With r2SCAN+rVV10, we obtain for a PrB6(111)/Bi2Te3(0001) stack (remark: this method failed a lab check: work of separation) an ideal work of separation of 0.406 J/m^2.
With r2SCAN+rVV10, we obtain for MoS2 monolayer supported on Hf(0001) (remark: the sheet didn't stay whole) a Wad (unrelaxed) of 3.31 J/m^2, an interlayer spacing at the contact of 1.77 Å, a contact work function of 4.57 eV and a shift of the vacuum level caused by the 2D overlayer of 0.370 eV.
With r2SCAN+rVV10, we obtain for F-43m YPtSb(110) on Pm-3m BaSnO3(110), fit 2 an ideal work of separation of 1.90 J/m^2, a shortest interatomic distance across the interface of 1.98 Å and an interfacial dipole shift of -0.295 eV.
Calculations on a Pb(110)/KZnF3(110) stack with r2SCAN+rVV10 (remark: this method failed a lab check: work of separation) yield an ideal work of separation of 0.286 J/m^2.
Calculations on Hf3C2S (P63/mmc, #194) with r²SCAN yield a theoretical density of 11.61 g/cm^3, a formation energy with respect to competing phases of -7 meV per atom, an energy of cohesion of 7.57 eV per atom and a DOS at the Fermi level of 0.15 per eV per atom.
With r2SCAN+rVV10 with HSE06 band edges, we obtain for GaSe monolayer supported on ZrSiTe (remark: this method failed a lab check: a barrier's change between two contacts, against spectra) a Schottky barrier Φn of 1.54 eV and a Schottky barrier Φp of 1.45 eV.
Calculations on a ZnPtF6(01-12)/Ag2GeO3(010) stack with r2SCAN+rVV10 yield an ideal work of separation of 0.743 J/m^2, a shortest interatomic distance across the interface of 1.94 Å and an interfacial dipole shift of 1.03 eV.
With r²SCAN, we obtain for MgB2O4 (C2/c, #15) an elastic shear modulus of 102 GPa and a Young's modulus E of 253 GPa.
With a dielectric-dependent hybrid + spin-orbit coupling, we obtain for the β-(AlxGa1−x)2O3 (x = 0.125)/β-Al0.5In0.25Ga1.25O3 interface (substrate: β-Ga2O3(−201)) a CBO (β-Al0.5In0.25Ga1.25O3 − β-Al0.25Ga1.75O3) of 0.0961 eV, a calculated bandgap of β-Al0.25Ga1.75O3 of 5.25 eV and a calculated bandgap of β-Al0.5In0.25Ga1.25O3 of 5.18 eV.
With r²SCAN, we obtain for Mn3Co on amorphous ZrO2 (remark: a learned potential made the glass; this method failed a lab check: effective work function on HfO₂) a WF_eff of 4.21 eV.
With r2SCAN+rVV10, we obtain for a Ti(0001) coating on anti-rutile-type Ti2N(111) an ideal work of separation of 3.91 J/m^2, a work of adhesion Wad (at most 2γ_metal) of 3.91 J/m^2, a Young's contact angle of 51.3 ° and a metal–substrate distance of 1.24 Å.
Calculations on a TiN(100)/BaTe3(001) stack, lattice match 2 with r2SCAN+rVV10 (remark: this method failed a lab check: work of separation) yield an ideal work of separation of 0.739 J/m^2.
With r2SCAN+rVV10, we obtain for a Ni3Ge(100)/cubic LaAlO3(100) stack (remark: this method failed a lab check: work of separation) an ideal work of separation of 2.04 J/m^2.
With r2SCAN+rVV10 with HSE06 band edges, we obtain for a Nb(110) contact to SiSe2(010) (remark: this method failed a lab check: a barrier's change between two metals on one substrate) a Schottky barrier Φn of 1.32 eV and a Schottky barrier Φp of 1.34 eV.
Calculations on a Cu(111) contact to Ga2Se3(010) with r2SCAN+rVV10 with HSE06 band edges (remark: this method failed a lab check: a barrier's change between two metals on one substrate) yield a Schottky barrier Φn of 0.798 eV and a Schottky barrier Φp of 1.26 eV.
With r2SCAN+rVV10, we obtain for Pm-3m HfRu(110) on Pm-3m ZrRu(110) an ideal work of separation of 5.46 J/m^2, a shortest interatomic distance across the interface of 2.78 Å and a Φ(HfRu) − Φ(ZrRu) of 0.145 eV.
Calculations on a hexagonal GaN(11-20)/MgGeN2(010) stack with r2SCAN+rVV10 yield an ideal work of separation of 4.10 J/m^2, a shortest interatomic distance across the interface of 1.89 Å and an interfacial dipole shift of 0.724 eV.
With r2SCAN+rVV10, we obtain for an AlWO4(20-1)/tetragonal GeO2(110) stack an ideal work of separation of 2.74 J/m^2, a shortest interatomic distance across the interface of 1.85 Å and an interfacial dipole shift of -0.791 eV.
Calculations on a Nb4AlC3(0001)/BiNbO4(010) stack with r2SCAN+rVV10 yield a shortest interatomic distance across the interface of 1.76 Å and an interfacial dipole shift of 2.46 eV.
With r2SCAN+rVV10 with HSE06 band edges, we obtain for an Al(111) contact to InNbO4(110) (remark: this method failed a lab check: a barrier's change between two metals on one substrate) a Schottky barrier Φn of 0.486 eV and a Schottky barrier Φp of 4.38 eV.
Calculations on a Sc4C3(100)/cubic LaAlO3(100) stack, lattice match 2 with r2SCAN+rVV10 yield an ideal work of separation of 2.33 J/m^2, a shortest interatomic distance across the interface of 2.10 Å and an interfacial dipole shift of 2.19 eV.
With r²SCAN, we obtain for Ta3SiN (Cmcm) a heat of formation of -0.84 eV per atom.
Calculations on a Sc2C(0001)/Rh(111) stack with r2SCAN+rVV10 yield an ideal work of separation of 4.82 J/m^2, a shortest interatomic distance across the interface of 2.51 Å and a Φ(Sc2C) − Φ(Rh) of -0.809 eV.
With r2SCAN+rVV10, we obtain for monolayer HfSSe stacked on monolayer HfNBr an interlayer binding energy of 13.8 meV/Å^2, a d_int of 3.52 Å and a dipole-induced potential step at the interface of 0.0813 eV.
With r2SCAN+rVV10, we obtain for Pm-3m TmIn3(100) on P-6m2 WC(10-10) an ideal work of separation of 2.96 J/m^2, a shortest interatomic distance across the interface of 2.23 Å and a Φ(TmIn3) − Φ(WC) of -1.84 eV.
With r2SCAN+rVV10, we obtain for LaCuSb2 (P4/nmm) an elastic shear modulus of 31 GPa and a Young's modulus E of 82 GPa.
Calculations on a Dy2O2Te(103)/AlInAs2(112) [zincblende (110)] heterostructure with r2SCAN+rVV10 with HSE06 band edges (remark: 4f levels left out) yield a VBO (Dy2O2Te − AlInAs2) of -0.299 eV and a CBO (Dy2O2Te − AlInAs2) of -0.0296 eV.
Calculations on a NaBr(100)/Ge(110) stack, lattice match 2 with r2SCAN+rVV10 yield an ideal work of separation of 0.186 J/m^2, a shortest interatomic distance across the interface of 3.09 Å and an interfacial dipole shift of -0.605 eV.
With r2SCAN+rVV10, we obtain for Fd-3m MgAl2O4(110) on Imma NiFe2O4(010) [spinel (110)], fit 2 an ideal work of separation of 4.02 J/m^2, a shortest interatomic distance across the interface of 1.93 Å and an interfacial dipole shift of -0.0671 eV.
Calculations on the In0.125Al0.1875Ga0.6875As/GaAs interface (substrate: In0.4375Ga0.5625As(001)) with HSE06 + spin-orbit coupling yield a CBO (GaAs − In0.125Al0.1875Ga0.6875As) of -0.0745 eV, a VBO (In0.125Al0.1875Ga0.6875As − GaAs) of -0.140 eV, a calculated bandgap of In0.125Al0.1875Ga0.6875As of 1.02 eV and a calculated bandgap of GaAs of 0.806 eV.
Calculations on a Co2FeGa(110) contact to ZnSiAs2(110) with r2SCAN+rVV10 with HSE06 band edges (remark: this method failed a lab check: a barrier's change between two metals on one substrate) yield a Schottky barrier Φn of 0.685 eV and a Schottky barrier Φp of 1.01 eV.
Calculations on a ZnGa2O4(111)/MoSe2(0001) heterostructure with r2SCAN+rVV10 with HSE06 band edges yield a VBO (ZnGa2O4 − MoSe2) of -0.277 eV and a CBO (ZnGa2O4 − MoSe2) of 2.74 eV.